compound  space group  case  theory  Bader charge on Mo for defect charge state q = +3 [e]  Bader charge on Mo for defect charge state q = +2 [e]  Bader charge on Mo for defect charge state q = +1 [e]  Bader charge on Mo for defect charge state q = 0 [e]  Bader charge on Mo for defect charge state q = -1 [e]  Bader charge on Mo for defect charge state q = -2 [e]
Si2CN4  Aea2  interstitial Mo  r2SCAN  1.74  1.68  1.67  1.69  1.52  1.45